Simulation summary

* USeTe (Pnma, no. 62), (1 1 0) facet, 3.7-Å-thick slab: PBEsol+SOC electron affinity 4.64 eV
* BeCdSe2 (I-42d), (110) surface, 8.0 Å film: HLE16 electron affinity 4.26 eV
* SnCdS2 (P6_3mc, no. 186), (11-20) facet, 10.2-Å-thick slab: DFT (r2SCAN) electron affinity 3.72 eV
* Cd3MgSSe3 (Cm, no. 8), (0 1 0) facet, 8.5-Å-thick slab: TASK electron affinity 3.03 eV
* ZnLaPO (P4/nmm, no. 129), (1 0 1) facet, 3.6-Å-thick slab: HSEsol+SOC electron affinity 1.77 eV
* Sn3S4Se2 (R3, no. 146), 2D sheet, layer count 1: MS-PBEl (remark: doubtful) electron affinity 4.81 eV
* Ag2TeS2Se (Cmc21), (010) surface, 12.6 Å film: HISS electron affinity 4.08 eV
* Re2SSe2Te (P-1, no. 2), 2D sheet, layer count 1: rev-vdW-DF2 electron affinity 3.88 eV